Relaxed structures from a DFT study of the Si vacancy at the Frank partial of vacancy type in Si (Fd-3m)

They can include metastable forms and reference structures, such as a clean host or a free molecule. Learned potentials proposed many of the starting structures, and made any amorphous part.

The defect in the dipole's cell (Si615), relaxed in r2SCAN:
615
Lattice="21.269 -20.057 -2.2998 19.0102 20.057 1.6686 0 0 15.3992" pbc="T T T"
Si 34.002 -6.038 -0.565
Si 33.986 -3.636 -0.573
Si 29.557 -3.12 -0.609
Si 36.226 -2.786 -0.59
Si 36.177 -0.391 -0.585
Si 31.832 -7.058 -0.541
Si 22.979 -13.391 -0.356
Si 23.012 -11.039 -0.363
Si 29.701 -10.613 -0.446
Si 25.242 -10.172 -0.394
Si 25.276 -7.813 -0.399
Si 20.729 -7.298 -0.358
Si 27.466 -6.815 -0.441
Si 20.727 -4.991 -0.356
Si 27.501 -4.437 -0.434
Si 22.929 -4.221 -0.366
Si 18.614 -1.135 -0.374
Si 18.409 -17.28 -0.324
Si 20.687 -16.529 -0.336
Si 20.722 -14.178 -0.334
Si 16.165 -13.316 -0.294
Si 16.186 -10.953 -0.289
Si 18.468 -10.339 -0.325
Si 18.489 -8.02 -0.336
Si 14.012 -6.871 -0.291
Si 14.033 -4.538 -0.329
Si 16.34 -4.164 -0.346
Si 22.818 -1.938 -0.29
Si 11.752 -9.701 -0.19
Si 11.722 -7.315 -0.16
Si 24.947 -1.132 -0.207
Si 24.813 1.135 -0.164
Si 7.347 -6.049 -0.08
Si 7.38 -3.633 -0.038
Si 9.651 -2.883 -0.044
Si 0.541 0.388 0.036
Si 27.07 1.435 -0.042
Si 2.794 -0.385 0.053
Si 7.302 0.435 0.137
Si 9.54 -0.35 0.247
Si 30.312 0.485 1.08
Si 30.662 -3.889 1.345
Si 13.187 -1.364 1.273
Si 32.64 -0.426 1.339
Si 39.662 -0.383 1.316
Si 37.405 0.392 1.301
Si 30.561 2.975 1.349
Si 30.68 -6.332 1.386
Si 32.823 -2.862 1.359
Si 15.466 -1.136 1.427
Si 32.849 3.674 1.377
Si 32.899 6.091 1.417
Si 26.354 -13.271 1.539
Si 26.379 -10.898 1.526
Si 28.562 -9.905 1.484
Si 28.585 -7.521 1.479
Si 24.12 -7.144 1.535
Si 24.132 -4.812 1.543
Si 26.334 -3.872 1.52
Si 15.44 1.129 1.524
Si 28.547 7.371 1.49
Si 28.513 9.755 1.522
Si 21.84 -17.292 1.584
Si 24.101 -16.497 1.575
Si 17.3 -14.122 1.622
Si 24.124 -14.136 1.565
Si 19.578 -13.424 1.595
Si 19.61 -11.084 1.594
Si 21.865 -10.319 1.566
Si 15.104 -10.081 1.644
Si 21.891 -7.984 1.56
Si 15.103 -7.738 1.628
Si 17.394 -7.234 1.592
Si 17.419 -4.937 1.58
Si 19.639 -4.223 1.572
Si 12.961 -3.649 1.595
Si 19.634 -1.918 1.558
Si 21.783 -1.151 1.613
Si 17.55 1.948 1.597
Si 23.958 4.183 1.648
Si 26.262 4.57 1.643
Si 26.263 6.907 1.612
Si 24.072 10.982 1.617
Si 24.083 13.343 1.629
Si 12.831 -10.625 1.719
Si 26.321 -1.554 1.651
Si 21.731 1.149 1.673
Si 17.359 4.226 1.676
Si 12.769 4.416 1.739
Si 19.559 5.003 1.663
Si 19.544 7.31 1.674
Si 14.982 7.805 1.716
Si 21.782 8.038 1.651
Si 15.009 10.166 1.723
Si 21.791 10.357 1.651
Si 17.237 11.041 1.691
Si 17.261 13.395 1.694
Si 19.517 14.185 1.67
Si 19.54 16.535 1.681
Si 21.816 17.289 1.67
Si 8.404 -6.989 1.828
Si 10.649 -6.361 1.791
Si 10.655 -3.943 1.839
Si 28.006 0.235 1.814
Si 23.879 1.91 1.764
Si 12.793 6.794 1.757
Si 10.547 10.591 1.777
Si 3.96 -3.552 1.917
Si 6.232 -2.802 1.904
Si 10.686 3.14 1.935
Si 6.217 3.652 1.939
Si 6.227 6.044 1.912
Si 8.408 7.041 1.879
Si 6.18 -0.39 2.035
Si 3.938 0.402 1.987
Si 3.979 2.794 1.95
Si 10.562 0.675 2.229
Si 12.608 -0.116 3.14
Si 36.243 -2.788 3.243
Si 36.248 -0.393 3.2
Si 33.993 0.41 3.167
Si 31.838 -7.058 3.305
Si 34.011 -6.046 3.277
Si 34.007 -3.647 3.261
Si 29.474 -3.447 3.323
Si 33.991 2.829 3.286
Si 36.269 3.568 3.274
Si 29.7 -10.609 3.408
Si 27.418 -6.915 3.425
Si 27.421 -4.577 3.444
Si 16.467 -1.897 3.372
Si 14.228 1.584 3.443
Si 29.635 4.015 3.355
Si 29.624 6.425 3.396
Si 31.865 7.047 3.36
Si 18.412 -17.28 3.522
Si 20.688 -16.532 3.512
Si 20.719 -14.184 3.516
Si 22.974 -13.403 3.494
Si 22.999 -11.057 3.488
Si 18.478 -10.329 3.525
Si 25.224 -10.207 3.459
Si 18.498 -8.011 3.514
Si 25.239 -7.863 3.46
Si 20.739 -7.289 3.491
Si 20.741 -4.981 3.491
Si 14.032 -4.539 3.521
Si 16.34 -4.164 3.503
Si 22.948 -4.21 3.477
Si 22.863 -1.922 3.507
Si 18.613 -1.136 3.47
Si 25.007 -1.124 3.532
Si 18.561 1.163 3.524
Si 25.173 7.777 3.539
Si 25.165 10.121 3.533
Si 27.437 10.682 3.464
Si 16.186 -13.302 3.558
Si 16.197 -10.941 3.561
Si 14.013 -6.871 3.559
Si 25.002 1.138 3.644
Si 20.706 1.932 3.581
Si 27.348 3.661 3.566
Si 13.971 3.867 3.639
Si 20.659 4.239 3.581
Si 16.161 4.819 3.611
Si 22.877 4.958 3.571
Si 16.152 7.146 3.632
Si 22.886 7.258 3.57
Si 18.378 7.994 3.604
Si 18.391 10.327 3.609
Si 20.645 11.098 3.581
Si 13.884 13.266 3.648
Si 20.667 13.437 3.588
Si 16.112 14.137 3.622
Si 22.945 14.142 3.562
Si 16.123 16.501 3.62
Si 18.384 17.297 3.608
Si 11.753 -9.701 3.661
Si 11.722 -7.314 3.691
Si 11.655 7.487 3.695
Si 11.688 9.877 3.693
Si 13.865 10.886 3.653
Si 7.346 -6.048 3.769
Si 7.379 -3.632 3.812
Si 9.651 -2.883 3.806
Si 27.321 1.332 3.78
Si 9.549 6.314 3.805
Si 2.795 -0.384 3.9
Si 0.542 0.388 3.878
Si 7.354 2.87 3.868
Si 9.539 3.885 3.854
Si 7.3 0.436 3.985
Si 9.538 -0.349 4.096
Si 13.185 -1.364 5.122
Si 33.01 -0.419 5.124
Si 37.412 0.392 5.14
Si 30.723 -3.945 5.222
Si 32.882 -2.864 5.188
Si 39.667 -0.381 5.161
Si 30.882 0.529 5.164
Si 32.903 3.697 5.241
Si 28.566 -9.907 5.346
Si 28.598 -7.524 5.341
Si 30.714 -6.368 5.255
Si 15.465 -1.136 5.274
Si 30.641 2.986 5.28
Si 32.925 6.108 5.269
Si 28.549 7.373 5.342
Si 21.841 -17.291 5.435
Si 24.102 -16.497 5.426
Si 24.125 -14.135 5.417
Si 19.585 -13.422 5.448
Si 26.355 -13.271 5.394
Si 19.611 -11.084 5.446
Si 26.381 -10.898 5.381
Si 21.863 -10.322 5.419
Si 21.882 -7.989 5.416
Si 17.395 -7.233 5.441
Si 24.107 -7.154 5.393
Si 17.421 -4.935 5.427
Si 24.109 -4.826 5.407
Si 19.644 -4.221 5.417
Si 26.297 -3.893 5.388
Si 12.96 -3.648 5.444
Si 19.659 -1.916 5.387
Si 21.817 -1.153 5.428
Si 15.438 1.129 5.372
Si 17.548 1.948 5.441
Si 28.514 9.757 5.373
Si 17.309 -14.118 5.476
Si 15.104 -10.082 5.494
Si 15.104 -7.738 5.478
Si 26.119 -1.591 5.514
Si 21.774 1.148 5.484
Si 23.938 1.894 5.545
Si 17.359 4.226 5.523
Si 23.961 4.173 5.487
Si 26.26 4.565 5.477
Si 19.56 5.003 5.508
Si 26.267 6.903 5.452
Si 19.543 7.31 5.522
Si 21.781 8.038 5.497
Si 21.791 10.357 5.499
Si 17.237 11.041 5.539
Si 24.071 10.982 5.465
Si 24.082 13.344 5.478
Si 17.261 13.394 5.541
Si 19.518 14.185 5.518
Si 19.541 16.536 5.528
Si 21.816 17.29 5.517
Si 12.831 -10.629 5.569
Si 10.649 -6.36 5.641
Si 12.768 4.416 5.589
Si 12.792 6.793 5.606
Si 14.982 7.804 5.565
Si 15.009 10.165 5.57
Si 10.548 10.591 5.624
Si 8.403 -6.988 5.678
Si 10.654 -3.943 5.689
Si 8.406 7.044 5.731
Si 3.959 -3.551 5.766
Si 6.231 -2.801 5.753
Si 27.75 0.109 5.81
Si 3.939 0.403 5.837
Si 3.978 2.795 5.8
Si 10.686 3.139 5.785
Si 6.216 3.653 5.79
Si 6.226 6.045 5.764
Si 6.179 -0.39 5.885
Si 10.56 0.674 6.08
Si 29.738 -0.676 6.815
Si 12.61 -0.118 6.99
Si 34.022 -6.053 7.129
Si 34.026 -3.655 7.108
Si 29.587 -3.155 7.115
Si 36.263 -2.792 7.097
Si 36.331 -0.397 7.085
Si 34.114 0.414 7.061
Si 34.029 2.83 7.147
Si 36.294 3.574 7.13
Si 31.855 -7.084 7.174
Si 16.478 -1.895 7.212
Si 29.616 4.024 7.215
Si 31.863 7.042 7.21
Si 22.984 -13.389 7.346
Si 23.014 -11.038 7.339
Si 29.704 -10.618 7.264
Si 25.244 -10.17 7.311
Si 25.276 -7.812 7.31
Si 20.725 -7.299 7.344
Si 27.468 -6.811 7.274
Si 20.721 -4.992 7.345
Si 27.502 -4.432 7.288
Si 22.92 -4.221 7.335
Si 18.628 -1.136 7.302
Si 14.229 1.584 7.292
Si 29.615 6.431 7.251
Si 27.435 10.683 7.314
Si 18.428 -17.275 7.38
Si 20.699 -16.525 7.367
Si 20.728 -14.175 7.369
Si 16.174 -13.316 7.407
Si 16.188 -10.953 7.412
Si 18.47 -10.339 7.376
Si 18.487 -8.02 7.365
Si 14.013 -6.871 7.408
Si 14.034 -4.537 7.37
Si 16.342 -4.162 7.351
Si 22.778 -1.937 7.38
Si 24.891 -1.122 7.429
Si 18.58 1.164 7.356
Si 20.731 1.93 7.4
Si 27.318 3.679 7.408
Si 20.658 4.237 7.424
Si 22.874 4.952 7.411
Si 22.887 7.253 7.413
Si 25.173 7.774 7.381
Si 25.164 10.12 7.379
Si 20.645 11.098 7.43
Si 20.667 13.437 7.437
Si 22.944 14.143 7.411
Si 11.751 -9.702 7.511
Si 11.723 -7.315 7.54
Si 24.866 1.146 7.529
Si 13.972 3.867 7.487
Si 16.162 4.818 7.459
Si 16.152 7.145 7.48
Si 11.655 7.486 7.544
Si 18.378 7.993 7.452
Si 11.689 9.876 7.543
Si 18.391 10.326 7.458
Si 13.867 10.884 7.502
Si 13.888 13.262 7.496
Si 16.115 14.136 7.47
Si 16.129 16.501 7.465
Si 18.389 17.298 7.455
Si 7.345 -6.046 7.619
Si 7.377 -3.631 7.662
Si 9.649 -2.882 7.656
Si 2.795 -0.384 7.749
Si 0.544 0.389 7.729
Si 27.145 1.377 7.672
Si 7.353 2.87 7.719
Si 9.539 3.884 7.704
Si 9.549 6.314 7.655
Si 7.296 0.435 7.838
Si 9.537 -0.349 7.947
Si 30.722 0.368 8.795
Si 32.954 -0.423 8.929
Si 30.726 -3.896 9.044
Si 32.899 -2.864 9.032
Si 13.199 -1.364 8.97
Si 39.694 -0.382 9.028
Si 37.457 0.397 9.017
Si 30.708 -6.331 9.087
Si 15.482 -1.136 9.122
Si 30.61 2.918 9.079
Si 32.877 3.665 9.081
Si 32.91 6.085 9.118
Si 26.356 -13.266 9.243
Si 26.384 -10.89 9.23
Si 28.565 -9.893 9.191
Si 28.604 -7.504 9.185
Si 24.112 -7.144 9.239
Si 24.114 -4.816 9.249
Si 26.303 -3.866 9.227
Si 19.618 -1.919 9.249
Si 15.449 1.129 9.214
Si 28.542 7.377 9.193
Si 28.511 9.76 9.224
Si 21.841 -17.291 9.292
Si 24.102 -16.496 9.279
Si 17.304 -14.122 9.324
Si 24.126 -14.133 9.269
Si 19.581 -13.423 9.297
Si 19.61 -11.084 9.296
Si 21.864 -10.319 9.268
Si 15.098 -10.088 9.344
Si 21.886 -7.987 9.264
Si 15.098 -7.743 9.328
Si 17.387 -7.238 9.293
Si 17.412 -4.94 9.279
Si 19.631 -4.225 9.272
Si 12.962 -3.647 9.294
Si 21.761 -1.151 9.299
Si 17.562 1.946 9.279
Si 23.942 4.186 9.341
Si 26.243 4.575 9.325
Si 26.257 6.911 9.302
Si 21.782 8.035 9.344
Si 21.79 10.355 9.347
Si 24.069 10.984 9.312
Si 24.08 13.345 9.327
Si 12.825 -10.636 9.417
Si 26.074 -1.574 9.375
Si 21.709 1.149 9.351
Si 23.851 1.913 9.43
Si 17.36 4.224 9.371
Si 12.77 4.416 9.439
Si 19.56 5.001 9.355
Si 19.543 7.308 9.369
Si 14.984 7.804 9.415
Si 15.011 10.164 9.421
Si 17.238 11.041 9.389
Si 17.263 13.394 9.391
Si 19.519 14.185 9.368
Si 19.542 16.536 9.378
Si 21.817 17.29 9.367
Si 8.403 -6.984 9.527
Si 10.649 -6.359 9.49
Si 10.656 -3.941 9.537
Si 12.793 6.794 9.456
Si 10.556 10.574 9.484
Si 3.957 -3.551 9.619
Si 6.229 -2.802 9.605
Si 10.687 3.139 9.635
Si 6.215 3.65 9.642
Si 6.227 6.042 9.616
Si 8.408 7.038 9.585
Si 6.173 -0.39 9.738
Si 27.686 0.136 9.67
Si 3.928 0.402 9.693
Si 3.976 2.794 9.653
Si 10.567 0.673 9.928
Si 29.696 -0.672 10.642
Si 12.618 -0.115 10.836
Si 36.26 -2.788 10.947
Si 36.293 -0.393 10.919
Si 34.062 0.409 10.885
Si 31.847 -7.058 11.01
Si 34.021 -6.047 10.977
Si 34.028 -3.651 10.96
Si 29.573 -3.141 10.951
Si 34.013 2.826 10.992
Si 36.283 3.571 10.977
Si 29.607 3.992 11.033
Si 29.705 -10.61 11.107
Si 27.467 -6.804 11.117
Si 27.498 -4.425 11.127
Si 16.473 -1.896 11.074
Si 14.242 1.584 11.138
Si 29.611 6.411 11.087
Si 31.856 7.033 11.056
Si 18.407 -17.28 11.232
Si 20.686 -16.53 11.217
Si 20.721 -14.179 11.219
Si 22.979 -13.391 11.195
Si 23.013 -11.038 11.188
Si 18.468 -10.34 11.225
Si 25.242 -10.168 11.158
Si 18.486 -8.021 11.214
Si 25.277 -7.809 11.155
Si 20.725 -7.3 11.192
Si 20.722 -4.993 11.193
Si 14.031 -4.539 11.22
Si 16.338 -4.164 11.203
Si 22.922 -4.219 11.182
Si 22.751 -1.939 11.235
Si 18.621 -1.137 11.177
Si 18.551 1.163 11.217
Si 25.164 7.784 11.23
Si 25.161 10.127 11.228
Si 27.432 10.689 11.162
Si 16.169 -13.318 11.256
Si 16.186 -10.955 11.261
Si 14.011 -6.872 11.258
Si 24.854 -1.115 11.289
Si 20.692 1.932 11.27
Si 27.305 3.691 11.252
Si 13.975 3.866 11.337
Si 20.649 4.239 11.279
Si 16.164 4.817 11.309
Si 22.864 4.959 11.269
Si 16.154 7.145 11.331
Si 22.88 7.259 11.267
Si 18.38 7.992 11.303
Si 18.391 10.326 11.309
Si 20.645 11.096 11.28
Si 13.894 13.261 11.35
Si 20.665 13.437 11.289
Si 16.12 14.134 11.323
Si 22.943 14.142 11.263
Si 16.137 16.497 11.321
Si 18.395 17.297 11.309
Si 11.749 -9.702 11.358
Si 11.721 -7.316 11.389
Si 24.824 1.151 11.382
Si 11.659 7.481 11.398
Si 11.696 9.869 11.401
Si 13.87 10.882 11.354
Si 7.346 -6.047 11.47
Si 7.379 -3.631 11.512
Si 9.651 -2.883 11.505
Si 27.097 1.399 11.524
Si 9.552 6.31 11.507
Si 2.789 -0.384 11.615
Si 0.535 0.389 11.604
Si 7.355 2.869 11.569
Si 9.54 3.882 11.555
Si 7.3 0.434 11.685
Si 9.54 -0.35 11.794
Si 30.703 0.386 12.591
Si 13.189 -1.362 12.821
Si 32.92 -0.418 12.774
Si 30.701 -6.322 12.931
Si 30.711 -3.886 12.886
Si 32.882 -2.858 12.876
Si 39.637 -0.381 12.891
Si 37.366 0.391 12.89
Si 30.596 2.926 12.915
Si 32.864 3.664 12.927
Si 28.566 -9.894 13.035
Si 28.603 -7.505 13.026
Si 15.469 -1.135 12.976
Si 32.905 6.084 12.966
Si 28.538 7.379 13.029
Si 21.84 -17.291 13.138
Si 24.101 -16.495 13.126
Si 24.126 -14.133 13.116
Si 19.573 -13.428 13.147
Si 26.356 -13.266 13.09
Si 19.607 -11.088 13.144
Si 26.384 -10.89 13.076
Si 21.862 -10.321 13.116
Si 21.885 -7.987 13.112
Si 17.39 -7.236 13.142
Si 24.112 -7.143 13.085
Si 17.415 -4.939 13.129
Si 24.117 -4.815 13.096
Si 19.635 -4.225 13.122
Si 26.303 -3.859 13.07
Si 12.961 -3.647 13.144
Si 19.639 -1.919 13.116
Si 15.443 1.129 13.074
Si 17.554 1.948 13.146
Si 26.251 6.924 13.148
Si 28.509 9.761 13.067
Si 17.293 -14.129 13.174
Si 15.099 -10.085 13.193
Si 15.1 -7.741 13.178
Si 26.062 -1.567 13.215
Si 21.789 -1.153 13.18
Si 21.696 1.147 13.208
Si 17.359 4.226 13.225
Si 23.937 4.185 13.194
Si 26.232 4.594 13.167
Si 19.559 5.003 13.212
Si 19.543 7.31 13.223
Si 21.781 8.037 13.2
Si 21.79 10.357 13.2
Si 17.238 11.041 13.242
Si 24.071 10.981 13.166
Si 24.081 13.344 13.178
Si 17.261 13.395 13.247
Si 19.517 14.185 13.222
Si 19.538 16.536 13.235
Si 21.814 17.289 13.222
Si 12.826 -10.632 13.266
Si 10.649 -6.36 13.34
Si 23.834 1.911 13.292
Si 12.771 4.413 13.289
Si 12.796 6.79 13.309
Si 14.984 7.804 13.266
Si 15.01 10.166 13.275
Si 10.553 10.592 13.327
Si 8.404 -6.989 13.378
Si 10.655 -3.942 13.388
Si 8.409 7.044 13.431
Si 3.96 -3.553 13.469
Si 6.232 -2.803 13.455
Si 27.648 0.161 13.498
Si 3.942 0.403 13.542
Si 3.98 2.795 13.502
Si 10.688 3.137 13.485
Si 6.218 3.653 13.49
Si 6.229 6.046 13.464
Si 6.182 -0.391 13.586
Si 10.563 0.673 13.778
Si 29.667 -0.635 14.425
Si 12.611 -0.117 14.689
Si 33.881 0.397 14.815
Si 33.979 2.819 14.849
Si 36.261 3.561 14.828
Si 16.468 -1.895 14.923
Si 29.591 4.029 14.864
Si 29.605 6.432 14.927
Si 31.854 7.039 14.903
Si 14.23 1.583 14.993
Si 27.435 10.682 15.014
Si 18.562 1.165 15.077
Si 20.707 1.933 15.138
Si 27.295 3.717 15.086
Si 20.655 4.239 15.134
Si 22.872 4.959 15.126
Si 22.885 7.259 15.121
Si 25.172 7.776 15.091
Si 25.164 10.121 15.083
Si 20.646 11.097 15.132
Si 20.667 13.436 15.14
Si 22.945 14.141 15.113
Si 13.973 3.865 15.189
Si 16.162 4.818 15.161
Si 16.153 7.145 15.182
Si 11.657 7.487 15.245
Si 18.379 7.993 15.154
Si 11.689 9.878 15.245
Si 18.392 10.326 15.16
Si 13.865 10.888 15.206
Si 13.883 13.269 15.206
Si 16.11 14.139 15.177
Si 16.119 16.505 15.181
Si 18.38 17.299 15.165
Si 7.356 2.869 15.417
Si 9.541 3.884 15.403
Si 9.552 6.313 15.354
